crystal, symmetry, system, method, result
EuFe2Si2(101), "I4/mmm, #139", 3.6 Å thick film, HSE06, density of states within about 0.2 eV of the Fermi level 0.357 states/eV per atom; spin polarisation near the Fermi level 97.34 %; largest spin moment on one atom 6.800 μB
VPtB(001), "Cmcm, #63", 4.4 Å thick film, HSE06, density of states within about 0.2 eV of the Fermi level 0.530 states/eV per atom
β-molybdenum digermanide, "I4/mmm, #139", -, HSE06, density of states within about 0.2 eV of the Fermi level 0.072 states/eV per atom
MgTi4Rh5, P4/mmm, "(110) surface, 8.8 Å film", r²SCAN, density of states within about 0.2 eV of the Fermi level 0.514 states/eV per atom